{"compound": "nickel disilicide", "space_group": "#225", "system": "point defect Na_i", "method": "PBEsol on r2SCAN geometries", "remark": "not checked against measurements", "E_sol(Na) vs. bulk Na [eV]": 3.24}
{"compound": "interstitial W in amorphous In2O3", "system": "charge +6, Fermi level at mid-gap, mean over cells' lowest sites", "method": "r2SCAN+rVV10 on r2SCAN geometries", "remark": "not checked against measurements; a learned potential made the glass", "E_sol vs. bulk W [eV]": -7.89, "incorporation energy relative to an isolated W atom [eV]": -16.24}
{"compound": "trinickel silicide", "space_group": "#221", "system": "point defect Ta_Si, rich limits set by the pure elements or spontaneous vacancies, ignoring other compounds", "method": "PBEsol on r2SCAN geometries", "remark": "not checked against measurements", "Ta impurity formation energy in the Ni-rich limit, referenced to bulk Ta [eV]": -1.26, "Ta impurity formation energy in the Si-rich limit, referenced to bulk Ta [eV]": 0.85}
{"compound": "tantalum nitride", "space_group": "#187", "system": "point defect Os_Ta", "method": "PBEsol on r2SCAN geometries", "remark": "not checked against measurements", "defect formation energy of dissolved Os, chemical potentials fixed by bulk Os and bulk Ta [eV]": 4.75}
{"compound": "tantalum diboride", "space_group": "#191", "system": "F bound to the Ta vacancy, F next to 1 B, host B displaced off the lattice sites, including the vacancy's formation, F taken from F2 gas, removed Ta referred to the pure element", "method": "RPBE on rescaled r2SCAN geometries", "remark": "not checked against measurements; the real crystal is probably full of vacancies, unlike this ideal one", "solution energy without ZPE correction [eV]": 0.25, "solution energy including r2SCAN zero-point energy [eV]": 0.31}
{"compound": "zirconium disilicide", "space_group": "#63", "system": "point defect K_Zr", "method": "DFT-r2SCAN", "remark": "not checked against measurements", "defect formation energy of dissolved K, chemical potentials fixed by bulk K and bulk Zr [eV]": 5.07}
{"compound": "one additional Mo atom in normal-density a-SiO2 (bond-switching model)", "system": "charge +3, Fermi level at mid-gap, mean over cells' lowest sites", "method": "DFT-r2SCAN", "remark": "not checked against measurements; the glass is a bond-switching model", "E_sol vs. bulk Mo [eV]": 8.35, "incorporation energy relative to an isolated Mo atom [eV]": 2.73}
{"compound": "platinum dialuminide", "space_group": "#225", "system": "point defect Ti_Al, rich limits set by the pure elements or spontaneous vacancies, ignoring other compounds", "method": "optB86b-vdW on r2SCAN geometries", "remark": "not checked against measurements", "Ti impurity formation energy in the Pt-rich limit, referenced to bulk Ti [eV]": -0.81, "Ti impurity formation energy in the Al-rich limit, referenced to bulk Ti [eV]": 0.51}
{"compound": "purple plague", "space_group": "#225", "system": "point defect Ag_Au", "method": "DFT-r2SCAN", "remark": "not checked against measurements", "defect formation energy of dissolved Ag, chemical potentials fixed by bulk Ag and bulk Au [eV]": 1.48}
{"compound": "Pd2Si", "space_group": "P-62m", "system": "Hf on Pd's site, the lowest of the inequivalent sites, rich limits set by the pure elements or spontaneous vacancies, ignoring other compounds", "method": "optB86b-vdW on r2SCAN geometries", "remark": "not checked against measurements; the whole cell distorts, so it may depend on the cell's size", "Hf impurity formation energy in the Pd-rich limit, referenced to bulk Hf [eV]": -0.15, "Hf impurity formation energy in the Si-rich limit, referenced to bulk Hf [eV]": -1.16}
{"compound": "dimolybdenum carbide", "space_group": "#60", "system": "N bound to the C vacancy, N next to 6 Mo, including the vacancy's formation, N taken from NH3 with release of H2, removed C referred to the pure element", "method": "RPBE on rescaled r2SCAN geometries", "remark": "not checked against measurements", "solution energy without ZPE correction [eV]": 0.89, "solution energy including r2SCAN zero-point energy [eV]": 0.48}
{"compound": "RuTi", "space_group": "#221", "system": "point defect Mg_Ru", "method": "PBEsol on r2SCAN geometries", "remark": "not checked against measurements", "defect formation energy of dissolved Mg, chemical potentials fixed by bulk Mg and bulk Ru [eV]": 2.20}
{"compound": "niobium carbide", "space_group": "#225", "system": "O bound to the C vacancy, O next to 6 Nb, including the vacancy's formation, O taken from O2 gas, removed C referred to the pure element", "method": "DFT-r2SCAN", "remark": "not checked against measurements; the defect's cell may have distorted, which slightly raises its energy", "solution energy without ZPE correction [eV]": -3.03, "ZPE-corrected solution energy [eV]": -3.02}
{"compound": "an extra Mo atom in amorphous MgSiO3", "system": "charge +3, Fermi level at mid-gap, mean over cells' lowest sites", "method": "HSE06 on r2SCAN geometries", "remark": "not checked against measurements; a learned potential made the glass", "incorporation energy relative to an isolated Mo atom [eV]": -3.25}
{"compound": "Ni2Al3", "space_group": "#164", "system": "point defect Bi_Ni, rich limits set by the pure elements or spontaneous vacancies, ignoring other compounds", "method": "optB86b-vdW on r2SCAN geometries", "remark": "not checked against measurements", "Bi impurity formation energy in the Ni-rich limit, referenced to bulk Bi [eV]": 4.58, "Bi impurity formation energy in the Al-rich limit, referenced to bulk Bi [eV]": 3.04}
{"compound": "pentatitanium trisilicide", "space_group": "#193", "system": "point defect K_Si, rich limits set by the pure elements or spontaneous vacancies, ignoring other compounds", "method": "optB86b-vdW on r2SCAN geometries", "remark": "not checked against measurements", "K impurity formation energy in the Ti-rich limit, referenced to bulk K [eV]": 5.62, "K impurity formation energy in the Si-rich limit, referenced to bulk K [eV]": 7.69}